DFT results

With r2SCAN+D3(BJ)-ATM, we obtain for a sheet of Zr2TaSe5Te (Cm) (1 layer) (remark: doubtful) a work function of 5.01 eV.

With HSE06, we obtain for antimony on the tellurium site (SbTe) (next to 1 Be) in BeCd4Te5 (Cm) (1 in 15) (remark: doubtful: it includes the strain energy of another functional's geometry) a substitution energy of 2.02 eV.